Compound & System & Functional & Remark & Result \\
\hline
(110) surface of molybdenum with a 2×1 superstructure of oxygen in threefold hollows at half-monolayer coverage & O atom (in CO; bonded to C) of reacted Mo(CO)6 (split into C5MoO5 (on Mo and O) and CO (on Mo)), coverage = 0.89/nm2 & r2SCAN on r2SCAN+rVV10 geometries & other products may be lower & Bader charge on O in the ground state -1.11 e; final-state Bader charge of O, including the core-hole charge -0.73 e; ΔN_Bader of the adsorbate (core-hole state minus ground state, overestimates charge transfer) 1.02 \\
(1̄11)-oriented monoclinic HfO₂ after surface hydroxylation (2.3 × 10¹⁴ terminal and 2.3 × 10¹⁴ bridging OH groups/cm²) & surface O atom (bonded to 2 H and Hf; donating an H bond to O; 0.4 Å above the adsorbate-free surface's top heavy atom) beside intact adsorbed hexafluoroacetylacetone (enol), coverage = 0.76/nm2 & r2SCAN on r2SCAN+rVV10 geometries & at best metastable, as a reacted form is lower; a bond of the surface opens & Bader charge on O in the ground state -1.33 e; final-state Bader charge of O, including the core-hole charge -1.04 e \\